DFT results

Task: estimate the DFT-HSE06 result for tungsten substituting for gallium together with added hydrogen near the amorphous Al₂O₃/amorphous InGa₃Zn₂O₈ interface (0.6 Å deep in a-InGa₃Zn₂O₈, measured from interface 1) (remark: one site in one model; includes a wider rearrangement of the stack; the passivant doesn't stay bonded at the defect; binding against interstitial H probably comes from the glass's unlike sites, not an attraction; an unsure charge correction; not checked against measurements).
Answer: binding energy relative to interstitial H 5.5 Å into amorphous InGa₃Zn₂O₈, bound positive, midgap Fermi level of amorphous InGa₃Zn₂O₈ 1.61 eV